First-principles data

Q: What does PBE+D3(BJ) give for ordered Cd0.5Zn0.5S in P3m1, trigonal (-3.6% strain applied along the [1-100] axis)?
A: The elastic strain energy is 4.770 meV per atom and the longitudinal stress in uniaxial tension (+) or compression (−) is -1.837 GPa.